monoclinic BiGa$_{2}$O$_{6}$As (C2/c); DFT-r2SCAN; electron effective mass along [001] 0.42 m_e; b-axis electron effective mass 0.52 m_e; effective mass of electrons normal to the (100) plane 0.86 m_e
monoclinic RbCO$_{2}$F (P2$_{1}$/m); DFT-r2SCAN; mean Bader charge on rubidium atoms 0.92 e; mean Bader charge on carbon atoms 2.35 e; mean Bader charge on oxygen atoms -1.30 e; mean Bader charge on fluorine atoms -0.67 e